Computed values

crystal & symmetry & case & functional & remark & result \\
\hline
CF$_{2}$ + bare diamond(100)-(2×1) symmetric-dimer system & - & not dissociated, surface concentration 0.99E14 cm-2 & rev-vdW-DF2//r2SCAN+rVV10 & the same calculation in r2SCAN+rVV10 missed its lab check & adsorption energy (negative if bound) -3.47 eV \\
amorphous indium gallium zinc oxide with an atomic ratio of In:Ga:Zn = 1:3:2 & - & O atom (bonded to 1 In, 1 Ga and 1 Zn at 1.87 to 2.03 Å), defect-free, melt-quenched sample 6 & LAK on r2SCAN geometries & such values missed their lab check; a learned potential made the glass & quadrupole coupling C_Q of ¹⁷O 5.30 MHz \\
Ba-substituted Pbca Hf$_{0.5}$Zr$_{0.5}$O$_{2}$ (antipolar orthorhombic), Ba/(all cations) = 3.12%, compensating O vacancy site fraction = 1.56% & - & on a (001) polar-phase template at +2% epitaxial strain, in its own energetically favored orientation, one Zr$_{16}$Hf$_{15}$BaO$_{63}$ quasirandom configuration & DFT-PBEsol & not checked against measurements & energy relative to the polar Pca21 film -27.3 meV per formula unit \\
reaction Al(MeCp)(CH3)2* → Al(CH3)2* + (MeCp)* on Al-terminated D023-ZrAl3(110) & - & - & RPBE//rev-vdW-DF2 & no saddle, as the path falls straight to the products & energy of the proposed path's top above the adsorbed reactant 0.03 eV; energy of the proposed path's top relative to the gas-phase reactant -0.11 eV \\
a-Ga$_{2}$O$_{3}$ & - & Ga atom (with a share of the trapped electrons; neighbours O at 1.82, 1.88 and 1.93 Å; nearest metal Ga at 2.43 Å; 1.99 Å from the defect) at an O vacancy holding one H (charge -1; as H on metal; the missing O was bonded to 3 Ga; nearest metals Ga at 1.9 Å, Ga at 1.9 Å, Ga at 2.0 Å, Ga at 2.6 Å and Ga at 3.2 Å) & r2SCAN ΔSCF & not checked against measurements; a learned potential made the glass; metals trap two of the electrons; without the cell's charged background, about 0.2 eV higher per unit of positive charge & core-level Ga 2p binding-energy shift (relative to its element's mean in the defect-free film) -0.76 eV \\
AlN(10-10), with one OH on each top Al and one H on each top N & - & band of the O-H stretch of hydrogen-bonded OH bonded to Al and Hf (one mode per cell) at the reacting site after the step O-H* + HfCl4 → O-HfCl3* + HCl, 0.9 nm² cell & DFT-PBEsol & the product may have lower forms & harmonic wavenumber 3203 cm-1 \\
the reaction Cu(P(CH3)3)(Cp)* → Cu(Cp)* + P(CH3)3* on Cu(111) & - & - & harmonic transition-state theory on RPBE//rev-vdW-DF2 & - & log10 of the backward rate constant in s⁻¹ (300 °C, per site at unit coverages) 2.8; log10 of the reaction probability per collision from the gas (300 °C) -11.4 \\
gaseous SiHEt3 & - & name: triethylsilane & binary-encounter-Bethe (BEB) theory on G0W0 levels//ωB97X-D3(BJ) & not checked against measurements & total electron-impact ionization cross section at 12 eV 0.559 Å²; total electron-impact ionization cross section at 15 eV 2.84 Å²; total electron-impact ionization cross section at 20 eV 8.15 Å²; total electron-impact ionization cross section at 30 eV 15.7 Å²; total electron-impact ionization cross section at 50 eV 21.4 Å²; total electron-impact ionization cross section at 70 eV 22.3 Å² \\
CH$_{3}$CH(CH$_{3}$)NH* → CH$_{3}$CH(CH$_{3}$)N* + H* on the Al-terminated NiAl(100) surface & - & - & RPBE//rev-vdW-DF2 & - & activation barrier from the adsorbed reactant 1.27 eV \\
hydrolysis of the Sc–O bond in the Sc$_{2}$O$_{3}$ cluster model ScCl$_{2}$(H$_{2}$O)-OSc(OH)$_{2}$(H$_{2}$O) by H2O in aqueous solution & - & microsolvated by 3 additional waters, hydrolysis in pure water & r2SCAN-D4/SMD//B3LYP-D4 & this method missed its lab check; the metal has fewer neighbors than in many solids, so may react far more easily than its film; the metal may hold too few waters; ωB97M-V's barriers on metals are below measured ones; forms with a further bridge, which can be much lower, were left out & Gibbs energy barrier at 25 °C (largest rise from the reactants or any minimum reached first) 49.3 kJ/mol; log10 of the Eyring rate per bond in s⁻¹ (25 °C, in pure water) 4.2 \\
hydroxylated α-Al$_{2}$O$_{3}$(0001) termination with 15.3 μ-OH/nm² & - & O atom (in a molecule with no bond to the surface; bonded to C; accepting 2 H bonds from O) of intact adsorbed EtCOOH, surface coverage 0.73 nm⁻² & HSE06 ΔSCF on r2SCAN+rVV10 geometries & not checked against measurements & core-level O 1s binding-energy shift (relative to O bonded to C in gaseous EtCOOH) -1.53 eV \\
TaSi2 & P6222 & K migration by the vacancy mechanism, on Si's site, paired with a vacancy of Si, rich limits set by the pure elements or spontaneous vacancies, ignoring other compounds & DFT (r2SCAN) & this method missed its lab check; diffusion in real samples may be far faster & activation energy of diffusion with equilibrium vacancies (Ta-rich) 1.76 eV; activation energy of diffusion with equilibrium vacancies (Si-rich) 2.45 eV \\
amorphous indium gallium zinc oxide with an atomic ratio of In:Ga:Zn = 3:2:1 & - & Ga atom (bonded to 4 O at 1.84 to 1.87 Å), defect-free, melt-quenched sample 5 & LAK on r2SCAN geometries & such values missed their lab check; a learned potential made the glass & quadrupole coupling C_Q of ⁷¹Ga -15.4 MHz \\
Ni/Si-terminated NiSi(010) surface covered by a layer of N atoms & - & b < a < c setting, 10.4 N/nm² & r2SCAN+rVV10 on rescaled rev-vdW-DF2 geometries & the same calculation in rev-vdW-DF2 missed its lab check on pure metals & mean adsorption energy per N atom (N taken from gaseous NH3 minus 3/2 H2, negative if exothermic) 0.18 eV \\
TaAs & #109 & unsupported nanowire of diameter 1.62 nm with its axis along [110], made, 58 atoms per unit cell, composition Ta$_{29}$As$_{29}$ & DFT (r2SCAN) & this method missed its lab check on elements' work functions; partly reconstructed from the ideal cut; a lower structure may have been missed & work function 4.53 eV \\
interface-near V_Si beneath pseudomorphically strained Ge on Si(001) & - & site with 4 bonded Si neighbours, 4.8 Å into Si from interface 1 & TASK & one site in one model; shallow levels aren't counted & stable charge across the gap of Ge -2 e \\
AuAl2 & Fm-3m & free-standing 1.06 nm thick (110) film, 5 atomic layers & DFT (r2SCAN) & - & relaxed interlayer spacing (layers 1 and 2 from the top) 2.107 Å; relaxed interlayer spacing (layers 2 and 3 from the top) 2.110 Å; relaxed interlayer spacing (layers 3 and 4 from the top) 2.110 Å \\
an O vacancy with added N near the interface of amorphous SiO2 on amorphous InGaZnO4 (model 2) & - & 0.5 Å into the amorphous InGaZnO4 from interface 1 & TASK & one site in one model; one charge is only metastable; the glass itself may hold the carrier; includes a wider rearrangement of the stack; an unsure charge correction; the same calculation in HSE06 missed its lab check & transition level above valence band of amorphous InGaZnO4 (+4/+3) 2.99 eV \\
adsorbate-free β-Si$_{3}$N$_{4}$(0001) & - & etch step CF4(g) → CF2 (on 1 N) + 2 F (each on 1 Si), with the surface's Si-N formed (CF4 breaking its C-F bond), 1.50 nm² slab cell & transition-state theory on RPBE//r2SCAN+rVV10 & not checked against measurements; the surface is metastable, as it has a lower form & log10 of the rate of crossing the barrier in s⁻¹ (from the gas at 1 Torr, per free site, 25 °C) -10.1; log10 of the rate of crossing the barrier in s⁻¹ (from the gas at 1 Torr, per free site, 250 °C) -4.6; log10 of the rate of crossing the barrier in s⁻¹ (from the gas at 1 Torr, per free site, 600 °C) -1.4 \\
amorphous indium gallium zinc oxide with an atomic ratio of In:Ga:Zn = 10:1:1 & - & H atom (of a hydroxyl; nearest O at 0.983 and 1.89 Å; its O has In at 2.25 Å (which has 6 O), In at 2.27 Å (6 O), In at 2.28 Å (6 O)) at interstitial H (charge +1; as a hydroxyl; nearest metals In at 2.8 Å, In at 2.9 Å, In at 2.9 Å, In at 3.0 Å and In at 3.0 Å) & HSE06 on r2SCAN geometries & such values missed their lab check, which had only other elements; a learned potential made the glass; includes a lasting rearrangement of the glass & quadrupole coupling C_Q of ²H 0.243 MHz; field-gradient asymmetry η 0.00 \\
cuprite Cu$_{2}$O & - & migration of the Ca interstitial, path: the lowest for long-range travel, charge +2 & DFT-PBEsol & a rival form or path lies close; not checked against measurements & lowest principal value of the saddle's elastic dipole less the ground state's orientation average (positive if it expands the crystal) -11.2 eV; middle principal value of the saddle's elastic dipole less the ground state's orientation average (positive if it expands the crystal) -10.4 eV; highest principal value of the saddle's elastic dipole less the ground state's orientation average (positive if it expands the crystal) -3.5 eV \\
bond scission in adsorbed C$_{2}$H$_{4}$ to give 2 CH$_{2}$* on Ir(100) & - & - & RPBE//rev-vdW-DF2 & not checked against measurements & reaction energy (each species adsorbed separately) 0.04 eV \\
oxygen-vacancy–nitrogen complex near the interface of an amorphous Al$_{2}$O$_{3}$ film on amorphous InGa$_{3}$Zn$_{2}$O$_{8}$ & - & z = 5.2 Å into amorphous Al$_{2}$O$_{3}$, with z = 0 at interface 1 & DFT (r2SCAN) & one site in one model; a lower structure may be missing; the defect moves or rebonds away from this site; includes a wider rearrangement of the stack; not checked against measurements & binding energy (positive if bound) relative to a free N atom (Fermi level at the VBM of amorphous InGa3Zn2O8) 3.50 eV \\
amorphous In-Ga mixed oxide with a molar In-to-Ga ratio of 1:5 & - & O atom (neighbours Ga at 1.88 Å (which has 4 O), Ga at 2.08 Å (6 O), In at 2.25 Å (6 O), In at 2.40 Å (6 O)), pristine, quenched model 2, 1 eV broadening, energies calibrated against the measured ZnO peak & r2SCAN with a full core hole & such values missed their lab check; a learned potential made the glass & onset of the O K-edge absorption (where the cross-section reaches 0.25 Mb) 532.19 eV; centroid of the O K-edge absorption (over 528 to 548 eV) 538.37 eV; peak energy of the O K-edge absorption (1st of 4 peaks) 533.9 eV; peak energy of the O K-edge absorption (2nd of 4 peaks) 536.3 eV; peak energy of the O K-edge absorption (3rd of 4 peaks) 538.3 eV; peak energy of the O K-edge absorption (4th of 4 peaks) 541.0 eV \\
amorphous indium gallium zinc oxide with an atomic ratio of In:Ga:Zn = 1:1:2 & - & O atom (bonded to 2 In and 2 Zn; 3.54 Å from the defect) at an O vacancy (charge +2; the missing O was bonded to 1 Ga and 3 Zn; nearest metals Zn at 2.1 Å, Zn at 2.3 Å, Ga at 2.9 Å, Zn at 2.9 Å and Zn at 3.4 Å) & DFT (r2SCAN) & not checked against measurements; a learned potential made the glass; without the cell's charged background, about 0.2 eV higher per unit of positive charge; with the core hole its sign may differ & initial-state O 1s binding-energy shift (relative to its element's mean in the defect-free film) 0.06 eV; initial-state O 1s binding-energy shift (relative to the same atom without the defect) 0.10 eV \\
(10$\bar{1}$4)-oriented NiCl$_{2}$ surface & - & reaction Ni(acnac)2* → Ni vacancy + Ni(acnac)2(g) (acnac = 4-iminopent-2-en-2-olate) at a top Ni atom (originally bonded to 5 Cl), 1.44 nm² slab cell & RPBE//r2SCAN+rVV10 & not checked against measurements & desorption energy of the etch product -1.01 eV \\
Al & #225 & S at a vacancy trap site, exposed to S$_{2}$ gas at 1 bar, equilibrium vacancy population, compound formation suppressed & DFT (r2SCAN) & not checked against measurements & log10 of the solubility in S atoms per host atom (100 °C) -6.2; log10 of the solubility in S atoms per host atom (400 °C) -4.8; log10 of the solubility in S atoms per host atom (800 °C) -4.1 \\
Au(111) (clean surface) & - & surface Au atom (bonded to 9 Au, and to Si of the adsorbate; 0.1 Å above the adsorbate-free surface's top heavy atom) beside the adsorbed product of the step SiH4 → SiH3* + H*, surface coverage 0.86 nm⁻² & RPBE ΔSCF on r2SCAN+rVV10 geometries & its lab check passed, but had no case like this; the real surface's full reconstruction is left out; the product may have lower forms & core-level Au 4f7/2 binding energy (from the Fermi level, calibrated to one measured line) 84.23 eV; core-level Au 4f7/2 binding-energy shift (relative to the substrate's own line) 0.29 eV \\
bare Rh(111) & - & band of the antisymmetric C-H stretch of CH3 bonded to C (the highest in wavenumber of 3 such; 2 modes per cell) at the reacting site after the step ZnEt2 → ZnEt* + Et*, 1.0 nm² cell & DFT-PBEsol & the product may have lower forms & mean length of the stretching bonds 1.104 Å \\
antipolar orthorhombic (Pbca) HfO2 with N on 3.12% of the anion sites and H on 3.12% of the anion sites & - & stress-free, Hf32O60N2H2 cell & DFT (r2SCAN) & not checked against measurements & energy relative to the polar Pca21 phase -16.1 meV per formula unit \\
Si-terminated bare CoSi$_{2}$(111) surface (outermost trilayer Si-Co-Si) & - & I atom (bonded to Co and Si of the surface) of reacted HfI4 (split into HfI3 (on Co and Si) and I (on Co and Si)), surface coverage 0.91 nm⁻² & RPBE ΔSCF on r2SCAN+rVV10 geometries & its lab check passed, but had no case like this; other products may be lower & core-level I 3d5/2 binding energy (from the Fermi level, calibrated to one measured line) 619.35 eV \\
monoclinic ZrO2 & P21/c & F on O's site next to F on O's site, charge +1, spin 1/2, on the O site with 3 Zr at a mean 2.09 Å and the O site with 3 Zr at a mean 2.09 Å, about C1 symmetry, nucleus: F with 3 Zr at 2.15 to 2.29 Å, part of the defect, 2.21 Å from the atom with the most spin & hybrid DFT (HSE06) & in a test radical the isotropic part was over 25% off the all-electron value & principal ¹⁹F hyperfine value (smallest in size) -17.5 MHz; principal ¹⁹F hyperfine value (middle in size) -20.8 MHz; principal ¹⁹F hyperfine value (largest in size) 54.0 MHz; core-polarization part of the isotropic ¹⁹F hyperfine coupling -12.8 MHz \\